First-principles data

a single Mo adatom on Cu(111) with Ag in a quarter of its top layer; r2SCAN+rVV10 (remark: the added element's arrangement is assumed); nearest Cu neighbor distance in the transition-state geometry of the most favorable hop 2.44 Å; Δz from the clean surface's topmost atom, at the saddle point of the hop with the lowest activation energy 1.79 Å; Bader charge at the transition state of the lowest-barrier hop 0.43 e; magnitude of the Hirshfeld atomic spin population N↑ − N↓ of the adatom at the easiest hop's saddle point 4.37 μB